Simulation summary

Formula, Case, Theory, Remark, Result
"V_O complex with 2 N replacing 2 neighboring O, near the a-Al2O3/a-InGaZnO4 interface", 0.4 Å into the amorphous Al2O3 from interface 2, TASK, one site in one model; shallow levels aren't counted; involves a charge at which two N have bonded as N2 or its anion; the defect moves or rebonds away from this site; includes a wider rearrangement of the stack, equilibrium trap charge state with E_F at E_v of a-InGaZnO4 6 e
an O vacancy with added S near the interface of amorphous SiO2 on amorphous InGaZnO4 (model 2), 1.3 Å into the amorphous InGaZnO4 from interface 2, DFT-r2SCAN, one site in one model; shallow levels aren't counted; the passivant doesn't stay bonded at the defect; includes a wider rearrangement of the stack; a more oxidized form may be more stable; its depth differs with its charge, equilibrium trap charge state with E_F at E_v of a-InGaZnO4 6 e
interstitial O near the a-HfO2/a-InGaZnO4 interface, "1.1 Å into the amorphous HfO2 from interface 2, bonded to 1 Hf + 1 O + 1 Zn at charge +2, bonded to 3 Hf at charge -2", DFT-HSE06, one site in one model; shallow levels aren't counted; its depth differs with its charge, "equilibrium trap charge state with E_F at E_v of a-InGaZnO4 2 e; equilibrium defect charge in the n-type limit, E_F = E_C of amorphous InGaZnO4 -2 e"